DFT results

Crystal  Space group  Case  Functional  Calculated band gap [eV]
Au2SeO4  I41/a  no spin  PBE  2.21